Calculated properties

CrSiO3 in Pnma, double counting: following, kelvin: 600
functional: PBEsol+DMFT at 600 K, paramagnetic
largest dynamically screened local magnetic moment along a single axis in the paramagnetic phase (DMFT): 3.9 μB
max. local √⟨m_z²⟩ (DMFT): 3.96 μB

CrBeCl4 in P42/mcm, u: 5.7, double counting: following, kelvin: 600
functional: PBEsol+DMFT at 600 K with U = 5.7 eV, paramagnetic
largest dynamically screened local magnetic moment along a single axis in the paramagnetic phase (DMFT): 4.0 μB
max. local √⟨m_z²⟩ (DMFT): 4.03 μB

Fe3AgO6 in P63/mcm, double counting: following, kelvin: 600
functional: PBEsol+DMFT at 600 K, paramagnetic
largest dynamically screened local magnetic moment along a single axis in the paramagnetic phase (DMFT): 4.7 μB
max. local √⟨m_z²⟩ (DMFT): 4.69 μB

Fe4Sr4O11 in P4/mmm, double counting: following, kelvin: 600
functional: PBEsol+DMFT at 600 K, paramagnetic
largest dynamically screened local magnetic moment along a single axis in the paramagnetic phase (DMFT): 4.5 μB
max. local √⟨m_z²⟩ (DMFT): 4.53 μB